PBEsol (partly with r2SCAN force constants) + T-matrix and Boltzmann transport run on aluminium nitride, C at an interstitial site, q = +2, defect density 1×10²⁰ cm⁻³, without phonon-carrier scattering, orientational average (remark: the same calculation in r2SCAN missed its lab check on dopants that give free carriers; the defect's scattering is probably a little low; from a small supercell, whose images affect the defect strongly) finished: κ_L reduction at 300 K = 63 %, excess thermal resistivity at 300 K = 5.5 m K/kW